Q: What does r²SCAN+rVV10 give for an O vacancy near the interface of amorphous Al2O3 on SnO(001) (4.9 Å into the amorphous Al2O3 from interface 2, at a site bonded to 3 Al) (remark: one site in one model; one charge is only metastable; the same calculation in HSE06 missed its lab check)?
A: The +1/0 trap level above the SnO valence band edge is -0.45 eV.